## C<sub>7</sub>GeSi<sub>8</sub> in No. 216, P<sub>C</sub> defect (site 2 of 2), on 1 of 28 sublattice sites
rMS-RPBEl results
remark: doubtful: the moment doesn't fit the electron count, so bands are partly filled on this k-mesh
calculated gap between filled and empty levels: 0.000 eV

## AlAsGa<sub>5</sub>Sb<sub>5</sub> in No. 156, V<sub>Sb</sub><sup>0</sup> defect (site 4 of 5), 36 atoms/cell
vdW-DF3-opt1 results
calculated gap between filled and empty levels: 0.000 eV

## hexagonal GaInO<sub>3</sub>, Te<sub>Ga</sub> defect, x_Te = 7.14%
HSE06 results
calculated gap between filled and empty levels: 0.000 eV

## HfPbSe<sub>4</sub>Tl<sub>2</sub> in No. 15, Hf<sub>i</sub><sup>0</sup> defect, 32 atoms/cell
HSE06 results
calculated gap between filled and empty levels: 0.000 eV

## As<sub>2</sub>In<sub>6</sub>P<sub>3</sub>Sb in No. 1, V<sub>In</sub><sup>0</sup> defect (site 6 of 6), 36 atoms/cell
r2SCAN+D4 results
calculated gap between filled and empty levels: 0.000 eV

## beta-PbO2 in P42/mnm
PBEsol+U+SOC results
calculated gap between filled and empty levels: 0.000 eV

## Ag<sub>2</sub>BaP<sub>2</sub>Sr in No. 164, S<sub>P</sub> defect, on 1 of 8 sublattice sites
PBEsol results
calculated gap between filled and empty levels: 0.000 eV

## In5Al2Sb7 in P1, neutral In vacancy (site 3 of 3), 42-atom cell
HSE06 results
calculated gap between filled and empty levels: 0.000 eV

## Cu<sub>2</sub>HgSeSiTe<sub>3</sub> in No. 8, In<sub>Hg</sub> defect, on 1 of 4 sublattice sites
optPBE-vdW results
calculated gap between filled and empty levels: 0.000 eV

## Sr3SiO5 in P4/ncc, Sb substituting for Si, 1 in 4
HSE06 results
calculated gap between filled and empty levels: 1.857 eV
net spin moment of the cell: 1 μB
largest spin moment on one atom: 0.238 μB

## Cd<sub>2</sub>Cs<sub>2</sub>Po<sub>2</sub>S in No. 12, V<sub>Cd</sub><sup>0</sup> defect, 28 atoms/cell
DD-RSH-CAM results
calculated gap between filled and empty levels: 0.000 eV

## γ-NOTa, Ge<sub>Ta</sub> defect (next to 3 N and 3 O), on 1 of 12 sublattice sites
r²SCAN results
calculated gap between filled and empty levels: 0.764 eV